Simulation summary

BaPbZn (P6<sub>3</sub>/mmc)
functional: r²SCAN
mean net atomic charge of Ba from Bader analysis: 1.29 e
mean net atomic charge of Zn from Bader analysis: -0.17 e
mean net atomic charge of Pb from Bader analysis: -1.11 e

PtRhTi (P6<sub>3</sub>/mmc)
functional: r²SCAN
mean net atomic charge of Ti from Bader analysis: 1.58 e
mean net atomic charge of Rh from Bader analysis: -0.70 e
mean net atomic charge of Pt from Bader analysis: -0.89 e

Sr6ZnIn3 (P21/m)
functional: r²SCAN
mean net atomic charge of Sr from Bader analysis: 1.18 e
mean net atomic charge of Zn from Bader analysis: -1.90 e
mean net atomic charge of In from Bader analysis: -1.72 e

BaTa2F11 (Ibam)
functional: r²SCAN
mean net atomic charge of Ba from Bader analysis: 1.80 e
mean net atomic charge of Ta from Bader analysis: 3.09 e
mean net atomic charge of F from Bader analysis: -0.73 e

MnO<sub>9</sub>S<sub>3</sub> (Cc)
functional: r2SCAN+U
mean net atomic charge of Mn from Bader analysis: 1.67 e
mean net atomic charge of S from Bader analysis: 3.51 e
mean net atomic charge of O from Bader analysis: -1.36 e

BaPt<sub>8</sub>Sr<sub>3</sub> (R3m)
functional: r²SCAN
mean net atomic charge of Ba from Bader analysis: 1.22 e
mean net atomic charge of Sr from Bader analysis: 1.39 e
mean net atomic charge of Pt from Bader analysis: -0.67 e

CrLa<sub>2</sub>MgO<sub>6</sub> (P-1)
functional: r2SCAN+U
mean net atomic charge of La from Bader analysis: 2.15 e
mean net atomic charge of Mg from Bader analysis: 1.75 e
mean net atomic charge of Cr from Bader analysis: 2.08 e
mean net atomic charge of O from Bader analysis: -1.35 e

Ba<sub>2</sub>FNbO<sub>9</sub>P<sub>2</sub> (P2<sub>1</sub>)
functional: r²SCAN
mean net atomic charge of Ba from Bader analysis: 1.71 e
mean net atomic charge of Nb from Bader analysis: 2.91 e
mean net atomic charge of P from Bader analysis: 3.87 e
mean net atomic charge of O from Bader analysis: -1.47 e
mean net atomic charge of F from Bader analysis: -0.81 e